Computed values

1. interstitial C near the interface between nitrided SiO2 and the (11-20) face of 4H-SiC, d = 0.9 Å into 4H-SiC (interface 2), q = +2: 1 C + 2 Si bonded, q = -2: 4 Si bonded: TASK (remark: one site in one model; shallow levels aren't counted; the defect moves or rebonds away from this site) stable charge state q at EF = EV (4H-SiC) 1 e, q(EF = EC), 4H-SiC -2 e